First-principles data

1. beta-gallium sesquioxide in No. 12, O-site C neighboring Ga-site Li, charge +2, at a 6-fold site of Ga, 3-fold site of O and a 4-fold site of O, C1 symmetry, local vibrational mode: the highest of 3, mainly a stretch of O-C: DFT (r2SCAN) (remark: its lab check passed, but had no case like this; the structure may be metastable in r2SCAN) harmonic isotopic shift Δν relative to ¹²C on ¹³C labeling of the defect's C atom -34.7 cm-1, Δω_harm (¹⁶O → ¹⁸O at an O site 1.28 Å from the defect C) -18.7 cm-1
2. α-aluminum(III) oxide, Al-site Mg neighboring O-site N, charge +3, C1 symmetry, local vibrational mode: the highest of 2: DFT (r2SCAN) (remark: its lab check passed, but had no case like this) harmonic ¹⁴N → ¹⁵N isotope shift for the defect N atom -23.7 cm-1
3. wurtzite gallium mononitride in No. 186, Ga-site B neighboring interstitial Be, charge 0, C1 but nearly Cs symmetry, local vibrational mode: the 11th highest of 13, in a phonon gap: DFT (r2SCAN) (remark: its lab check passed, but had no case like this) change in harmonic wavenumber when the defect's boron-11 atom is replaced by boron-10 2.2 cm-1
4. ZB indium monophosphide, P-site N neighboring a P monovacancy, charge -1, C1 symmetry, local vibrational mode: the highest of 3: DFT (r2SCAN) harmonic ¹⁴N → ¹⁵N isotope shift for the defect N atom -14.6 cm-1
5. cubic yttrium sesquioxide in No. 206, Y-site Al neighboring the O self-interstitial, charge 0, C1 symmetry, local vibrational mode: the 2nd highest of 2, mainly a stretch of O-Al: DFT (r2SCAN) (remark: its lab check passed, but had no case like this; may lie within the host's longitudinal optical band) Δω_harm (¹⁶O → ¹⁸O at an O site 1.84 Å from the defect Al) -14.4 cm-1
6. 3C-SiC in F-43m, B on C's site next to interstitial H, 3C polytype, charge 0, C2v symmetry, local vibrational mode: the 2nd highest of 3, a bend or wag of H across its bond to B: DFT (r2SCAN) Δω_harm (H→D at the defect) -423.2 cm-1, ν(H)/ν(D) (harmonic, H → D at the defect) 1.374
7. tetragonal zirconium(IV) silicate (ZrSiO4) in No. 141, interstitial H, charge +1, C1 symmetry, local vibrational mode: the highest of 4, mainly a stretch of O-H: DFT (r2SCAN) (remark: rough, as the stretch pulls hard on its neighbours) Δω_harm (H→D at the defect) -867.5 cm-1, ν(H)/ν(D) (harmonic, H → D at the defect) 1.373, Δω_harm (¹⁶O → ¹⁸O at an O site 1.00 Å from the defect H) -10.4 cm-1
8. cubic diamond (carbon), substitutional Ge atom neighboring a substitutional O atom, charge -1, C1 symmetry, local vibrational mode: the only one, mainly a stretch of C-O: DFT (r2SCAN) isotopic shift in harmonic frequency when the defect's ¹⁶O is replaced by ¹⁸O -30.0 cm-1, harmonic wavenumber shift on replacing ¹²C with ¹³C at a neighboring site 1.30 Å from the defect O atom -27.8 cm-1
9. cubic red copper oxide (Cu2O) in No. 224, interstitial H, charge +1, Cs symmetry, local vibrational mode: the 3rd highest of 6 found about its light atoms, a bend or wag of H across its bond to O: DFT (r2SCAN) (remark: the structure may be metastable in r2SCAN) Δω_harm (¹⁶O → ¹⁸O at an O site 0.98 Å from the defect H) -3.0 cm-1
10. molybdenite (moly disulfide) in No. 194, S-site N neighboring a S monovacancy, 2H polytype, at the measured lattice, charge 0, Cs but nearly C3v symmetry, local vibrational mode: the 2nd highest of 3: DFT (r2SCAN) harmonic ¹⁴N → ¹⁵N isotope shift for the defect N atom -21.4 cm-1
11. zinc-blende gallium monophosphide, P-site N neighboring P-site S, charge +1, Cs symmetry, local vibrational mode: the 3rd highest of 3: DFT (r2SCAN) harmonic ¹⁴N → ¹⁵N isotope shift for the defect N atom -13.8 cm-1
12. monoclinic zirconium(IV) oxide, Zr-site Si neighboring Zr-site Si, charge +1, C1 symmetry, local vibrational mode: the highest of 3, mainly a stretch of O-Si: DFT (r2SCAN) (remark: its lab check passed, but had no case like this) isotopic shift of the harmonic frequency on replacing both ²⁸Si atoms of the defect with ³⁰Si -10.0 cm-1, Δω_harm (¹⁶O → ¹⁸O at an O site 1.64 Å from the defect Si) -20.5 cm-1